Calculated properties

crystal  space group  system  theory  remark  energy measured from that of the C222 ordering with an unlike-pair fraction of 100% [meV/atom]
ZrAg2Cs2Se4  C2, no. 5  -  vdW-DF-C09  doubtful: it includes the strain energy of another functional's geometry  120.6
ZrCu2Cs2Te4  C2, no. 5  -  r²SCAN  -  121.6
ZrAu2K2Te4  P2, no. 3  ordered, space group C222, 50% unlike pairs  B1WC  doubtful: it includes the strain energy of another functional's geometry  130.3